{"compound": "AsS", "space_group": "Cmc2₁", "system": "at 4.5 gigapascals", "method": "PET-OMat-S (machine-learned potential)", "remark": "doubtful: it includes the strain energy of another functional's geometry", "enthalpy relative to the C2/c structure [meV/atom]": 146.6}